Simulation summary

crystal, case, functional, remark, result
dissociation step *CH3NH2 → *CH3 + *NH2 on the (0001) facet of Ru, -, harmonic transition-state theory on r2SCAN+rVV10//rev-vdW-DF2, the same calculation in rev-vdW-DF2 missed its lab check on barriers, "log10 of the forward rate constant in s⁻¹ (200 °C) -7.4; log10 of the forward rate constant in s⁻¹ (300 °C) -3.7; log10 of the forward rate constant in s⁻¹ (400 °C) -1.1; log10 of the backward rate constant in s⁻¹ (300 °C, per site at unit coverages) -9.5; log10 of the reaction probability per collision from the gas (300 °C) -7.6"
reaction Mo(CH2CHCH2)Cp(CO)2* → MoCp(CO)2* + CH2CHCH2* on Mo(110) precovered with 1.7 CH2CHCH2 per nm², surface cell area 1.75 nm², harmonic transition-state theory on RPBE//rev-vdW-DF2, "an adsorbed state may be short-lived; may be too fast, as any rise to the separated fragments isn't counted", log10 of the forward rate constant in s⁻¹ (200 °C) 13.0; log10 of the forward rate constant in s⁻¹ (300 °C) 13.1; log10 of the forward rate constant in s⁻¹ (400 °C) 13.1